Calculated properties

the first transition state in the aqueous cleavage of the W-N bond of WO2(OH)-NHWO2OH (a cluster model of the oxidised surface of a nitride of W) by H3PO4 (3 further explicit waters, etchant at 1 mol/L, a path on which the metal first binds the new group; at this point: W-O forms and H transfer) was studied in B3LYP-D4/C-PCM, where its W–N(leaving group) distance equals 2.215 angstrom, its imag. freq. (abs. value) equals 48 cm^-1, its r(W–O, forming) equals 2.781 angstrom and its ∠(forming bond, bond to LG) equals 94 deg.